First-principles data

## amorphous indium gallium zinc oxide with an atomic ratio of In:Ga:Zn = 4:1:1, Ga atom (bonded to 4 O at 1.79 to 1.89 Å), quenched structure 6, no defects
r2SCAN with semicore states results
remark: such values missed their lab check; a learned potential made the glass
quadrupole coupling C_Q of ⁷¹Ga: 22.8 MHz

## non-crystalline Ga-Zn oxide of metal composition Ga:Zn = 5:1, Ga atom (with a share of the trapped electrons; neighbours O at 1.89, 1.90 and 1.94 Å; nearest metal Ga at 2.49 Å; 1.51 Å from the defect) at an O vacancy (charge 0; the missing O was bonded to 3 Ga; nearest metals Ga at 1.5 Å, Ga at 1.5 Å, Ga at 2.4 Å, Ga at 2.9 Å and Ga at 3.3 Å)
HSE06 on r2SCAN geometries results
remark: such values missed their lab check; a learned potential made the glass
quadrupole coupling C_Q of ⁷¹Ga: -21.1 MHz
field-gradient asymmetry η: 0.24

## non-crystalline In-Ga oxide of metal composition In:Ga = 1:5, Ga atom (bonded to 4 O; 2.84 Å from the defect) at an O vacancy holding one H (charge -1; as H on metal; the missing O was bonded to 1 In and 2 Ga; nearest metals Ga at 1.3 Å, Ga at 1.8 Å, In at 2.4 Å, Ga at 3.1 Å and Ga at 3.6 Å)
r²SCAN results
remark: such values missed their lab check; a learned potential made the glass; the structure isn't a minimum in HSE06; it may ionize in a larger cell; metals trap two of the electrons, and in HSE06 such forms are almost never as stable as charge +1
quadrupole coupling C_Q of ⁷¹Ga: 18.5 MHz
field-gradient asymmetry η: 0.89

## low-density amorphous InGaZnO₄ (4.75 g/cm³), Ga atom (bonded to 4 O; 3.88 Å from the defect) at an O vacancy with one H 4.1 Å away (charge +1; as H on metal; the missing O was bonded to 2 Ga and 1 Zn; the metals nearest to the vacant site are Zn at 2.0 Å, Ga at 2.5 Å, Ga at 3.3 Å, In at 3.6 Å and In at 3.7 Å)
LAK on r2SCAN geometries results
remark: such values missed their lab check; a learned potential made the glass; includes a lasting rearrangement of the glass; the sign means little, as η is near 1
quadrupole coupling C_Q of ⁷¹Ga: 21.2 MHz

## amorphous indium gallium zinc oxide with an atomic ratio of In:Ga:Zn = 3:2:1, Ga atom (bonded to 5 O; 3.13 Å from the defect) at interstitial H (charge -1; as H on metal; nearest metals In at 1.8 Å, In at 1.9 Å, Ga at 2.9 Å, Ga at 3.0 Å and Ga at 3.1 Å)
HSE06 on r2SCAN geometries results
remark: such values missed their lab check; a learned potential made the glass; usually not the lowest form at this charge; includes a lasting rearrangement of the glass
quadrupole coupling C_Q of ⁷¹Ga: -8.8 MHz

## amorphous Ga-Zn oxide (Ga:Zn = 1:5), Ga atom (bonded to 4 O; 3.76 Å from the defect) at an O vacancy with one H 2.5 Å away (charge -1; as H on metal; the missing O was bonded to 1 Ga and 3 Zn; the metals nearest to the vacant site are Ga at 1.6 Å, Zn at 1.6 Å, Zn at 1.7 Å, Zn at 2.5 Å and Ga at 3.2 Å)
HSE06 on r2SCAN geometries results
remark: such values missed their lab check; a learned potential made the glass; metals trap two of the electrons, and in HSE06 such forms are almost never as stable as charge +1
quadrupole coupling C_Q of ⁷¹Ga: -12.4 MHz

## amorphous In-Ga-Zn oxide (In:Ga:Zn = 5:1:6), Ga atom (bonded to 4 O; 3.88 Å from the defect) at an O vacancy with one H 2.7 Å away (charge -1; as H on metal; the missing O was bonded to 2 In and 2 Zn; the metals nearest to the vacant site are In at 1.7 Å, Zn at 1.9 Å, In at 2.0 Å, Zn at 2.7 Å and Ga at 3.6 Å)
HSE06 on r2SCAN geometries results
remark: such values missed their lab check; a learned potential made the glass; it may ionize in a larger cell; metals trap two of the electrons, and in HSE06 such forms are almost never as stable as charge +1
quadrupole coupling C_Q of ⁷¹Ga: 7.7 MHz

## non-crystalline In-Ga oxide of metal composition In:Ga = 1:2, Ga atom (bonded to 4 O; 1.53 Å from the defect) at an O vacancy (charge 0; the missing O was bonded to 3 Ga; nearest metals Ga at 1.5 Å, Ga at 1.6 Å, Ga at 2.6 Å, In at 3.1 Å and Ga at 3.4 Å)
LAK on r2SCAN geometries results
remark: such values missed their lab check; a learned potential made the glass
quadrupole coupling C_Q of ⁷¹Ga: -10.9 MHz

## amorphous Ga₂O₃, Ga atom (bonded to 5 O at 1.84 to 2.23 Å), quenched structure 8, no defects
r2SCAN with semicore states results
remark: such values missed their lab check; a learned potential made the glass
quadrupole coupling C_Q of ⁷¹Ga: 16.9 MHz

## non-crystalline Ga-Zn oxide of metal composition Ga:Zn = 1:1, Ga atom (neighbours O at 1.82, 1.84, 1.85 and 1.86 Å; nearest metal Ga at 2.80 Å; 2.42 Å from the defect) at interstitial H (charge +1; as a hydroxyl; nearest metals Ga at 2.4 Å, Zn at 2.6 Å, Ga at 2.7 Å, Zn at 2.9 Å and Ga at 3.1 Å)
r²SCAN results
remark: such values missed their lab check; a learned potential made the glass
quadrupole coupling C_Q of ⁷¹Ga: -9.5 MHz
field-gradient asymmetry η: 0.48

## amorphous indium gallium zinc oxide with an atomic ratio of In:Ga:Zn = 3:1:1, Ga atom (bonded to 4 O; 2.08 Å from the defect) at an O vacancy (charge +2; the missing O was bonded to 1 In, 1 Ga and 1 Zn; nearest metals In at 2.1 Å, Ga at 2.1 Å, Zn at 2.4 Å, In at 3.2 Å and Ga at 3.3 Å)
LAK on r2SCAN geometries results
remark: such values missed their lab check; a learned potential made the glass
quadrupole coupling C_Q of ⁷¹Ga: 27.0 MHz

## amorphous indium gallium zinc oxide with an atomic ratio of In:Ga:Zn = 1:4:1, Ga atom (bonded to 5 O; 3.21 Å from the defect) at an O vacancy holding two H (charge +2; as one H on metal and a hydroxyl; the missing O was bonded to 1 In, 1 Ga and 1 Zn; nearest metals Ga at 2.1 Å, Zn at 2.2 Å, In at 2.7 Å, Ga at 2.8 Å and Zn at 3.1 Å)
r²SCAN results
remark: such values missed their lab check; a learned potential made the glass
quadrupole coupling C_Q of ⁷¹Ga: 20.7 MHz
field-gradient asymmetry η: 0.44